Q: What does vdW-DF2 give for MoO2Cl2 adsorbed on the clean Ru(0001) surface (coverage 0.99 × 10¹⁴ cm⁻², molecular state) (remark: partly dissociated, with a bond stretched by over 18%; at best metastable, as a reacted form is lower in r2SCAN+rVV10)?
A: The d_min(Mo_ads-Ru_surf) is 2.53 Å.